{"compound": "MgN2V", "space_group": "No. 166", "method": "DFT-PBEsol", "remark": "the magnetic order is undecided", "largest atomic moment [μB]": 0.27, "magnetisation [T]": 0.11, "size of the spin polarisation at Fermi level [%]": 32, "lead of parallel spins over the best other order [meV per magnetic atom]": 1}
{"compound": "Ga2Te3", "space_group": "Cc", "method": "r²SCAN+rVV10", "net moment [μB/atom]": 0.0}
{"compound": "Al4GeO8", "space_group": "No. 14", "method": "hybrid DFT (HSE06)", "calculated band gap [eV]": 5.9}
{"compound": "BaLi4Te3", "space_group": "No. 166", "method": "r²SCAN+rVV10", "density [g/cm³]": 4.06, "energy above competing phases [meV/atom]": 14, "cohesive energy [eV/atom]": 3.42}
{"compound": "AlInMnO6Sc", "space_group": "No. 156", "method": "DFT (r2SCAN)", "energy of formation [eV/atom]": -2.8}
{"compound": "Cu2ScAlO4", "space_group": "P63/mmc", "method": "DFT (r2SCAN)", "density [g/cm³]": 5.22, "energy above competing phases [meV/atom]": 330, "cohesive energy [eV/atom]": 5.46}
{"compound": "C3MnTa4", "space_group": "No. 194", "method": "DFT (r2SCAN)", "largest atomic moment [μB]": 4.11, "magnetisation [T]": 0.00, "size of the spin polarisation at Fermi level [%]": 0.00, "lead of parallel spins over the best other order [meV per magnetic atom]": -94}
{"compound": "CoO6Rh3", "space_group": "No. 164", "method": "r²SCAN+U", "remark": "the magnetic order is undecided", "net moment [μB/atom]": 0.0}
{"compound": "NiScTh", "space_group": "No. 46", "method": "DFT (r2SCAN)", "shear modulus [GPa]": 22, "Young's modulus [GPa]": 59}
{"compound": "O3TeZn", "space_group": "No. 148", "method": "r²SCAN+rVV10", "energy of formation [eV/atom]": -1.3, "measured": "O3TeZn (amorphous): formation enthalpy = -689.6 kJ/mol"}
{"compound": "Ba2GeO3", "space_group": "No. 14", "method": "DFT (r2SCAN)", "volume [Å³/atom]": 19}
{"compound": "CrO4Ti", "space_group": "No. 65", "system": "u: 8.0, double counting: following, bands: r2scan, kelvin: 600", "method": "r²SCAN+DMFT at 600 K with U = 8 eV, paramagnetic", "paramagnet's gap by DMFT [eV]": 0.0, "paramagnet's largest lasting local moment along one axis by DMFT [μB]": 1.98, "largest instantaneous local moment along one axis by DMFT [μB]": 2.32}
{"compound": "C3IrZn4", "space_group": "No. 2", "method": "DFT (r2SCAN)", "volume [Å³/atom]": 13}
{"compound": "FeInO4Zn", "space_group": "No. 11", "method": "r²SCAN+U", "net moment [μB/atom]": 0.0}
{"compound": "Al3IrSiW", "space_group": "No. 38", "method": "DFT (r2SCAN)", "volume [Å³/atom]": 14}
{"compound": "Hf3Mn2MoN3", "space_group": "No. 129", "method": "DFT (r2SCAN)", "density [g/cm³]": 11.37, "energy above competing phases [meV/atom]": 20, "cohesive energy [eV/atom]": 6.34, "states at Fermi level [per eV per atom]": 0.33}
{"compound": "Ni2MoO4", "space_group": "Fd-3m", "method": "r²SCAN+U", "volume [Å³/atom]": 11}
{"compound": "Pd5Te4", "space_group": "No. 13", "method": "r²SCAN+rVV10", "density [g/cm³]": 8.62, "energy above competing phases [meV/atom]": 166, "cohesive energy [eV/atom]": 3.80, "states at Fermi level [per eV per atom]": 0.48}
{"compound": "AgAlO2", "space_group": "P42/mcm", "method": "DFT (r2SCAN)", "energy of formation [eV/atom]": -1.9}
{"compound": "post-aragonite BaCO3", "method": "DFT (r2SCAN)", "density [g/cm³]": 4.93, "energy above competing phases [meV/atom]": 47, "cohesive energy [eV/atom]": 6.04, "measured": "BaCO3 (Pnma): density = 4.29 g/cm³ (293 K)"}
{"compound": "Zr9CoPd9Pb8Bi", "space_group": "Imm2", "system": "(031) surface", "method": "DFT-PBEsol", "surface energy [J/m2]": 1.6}
{"compound": "CPt", "space_group": "No. 1", "method": "r²SCAN+rVV10", "energy of formation [eV/atom]": 0.1}
{"compound": "Cu3WO5", "space_group": "Pma2", "method": "r²SCAN+U", "volume [Å³/atom]": 14}
{"compound": "B6Ta", "space_group": "No. 166", "method": "DFT (r2SCAN)", "net moment [μB/atom]": 0.0}
{"compound": "FeGeMn", "space_group": "No. 164", "method": "DFT (r2SCAN)", "bulk modulus [GPa]": 97}
{"compound": "BaBi2Si", "space_group": "No. 4", "method": "DFT (r2SCAN)", "volume [Å³/atom]": 34}
{"compound": "In3N5W", "space_group": "No. 62", "method": "DFT (r2SCAN)", "energy of formation [eV/atom]": -0.2}
{"compound": "Mn2SnZn", "space_group": "No. 63", "method": "r²SCAN+rVV10", "density [g/cm³]": 7.47, "energy above competing phases [meV/atom]": 54, "cohesive energy [eV/atom]": 3.06, "states at Fermi level [per eV per atom]": 0.51}
{"compound": "CMg4N4", "space_group": "No. 62", "method": "the RPA on formation and cohesion (on r²SCAN's orbitals)", "cohesive energy by the RPA [eV per atom]": 4.26, "formation energy by the RPA [eV per atom]": -0.74}
{"compound": "Co15Mn2Sm2", "space_group": "No. 166", "system": "(0001) surface plane", "method": "DFT (r2SCAN)", "surface energy [J/m2]": 2.2}
{"compound": "BaBi2CdIn", "space_group": "No. 166", "system": "(0001) surface plane", "method": "DFT (r2SCAN)", "surface energy [J/m2]": 0.4}
{"compound": "BiNbO3", "space_group": "No. 4", "method": "r²SCAN+rVV10", "density [g/cm³]": 7.34, "energy above competing phases [meV/atom]": 43, "cohesive energy [eV/atom]": 5.84, "states at Fermi level [per eV per atom]": 0.06}